Simulation summary

1. zinc-blende AlAs (space group F-43m), W on Al's site, charge +1, 2 unpaired electrons: DFT (PBEsol) radial distance R of the 4 nearest As atoms from W 2.45 Å, W–As bond-stretching stiffness for each of the 4 As atoms closest to W 9.9 eV/Å²